{"formula": "gaseous ZnEt2(NH3)", "case": "name: amminediethylzinc", "xc": "G0W0@ωB97X-D3(BJ)//ωB97X-D3(BJ)", "binding energy of occupied level 1 (counted from the highest, with levels of like energy grouped) [eV]": 8.1}
{"formula": "WC-type tantalum nitride", "case": "palladium–vacancy defect pair (Pd_Ta–V_Ta), lowest-energy structure on the migration pathway", "xc": "RPBE", "remark": "a rival form or path lies close; not checked against measurements", "lowest principal value of the elastic dipole (positive if it expands the crystal) [eV]": -19.7, "middle principal value of the elastic dipole (positive if it expands the crystal) [eV]": 2.7, "highest principal value of the elastic dipole (positive if it expands the crystal) [eV]": 3.1}